How well do first-principles methods describe Nb3Co3C (Fd-3m)?

### Lattice constant a
| source | value | notes |
|---|---|---|
| expt. | 11.633 Å | eta (filled Ti2Ni type) |
| PBE | 11.35 Å | calculated |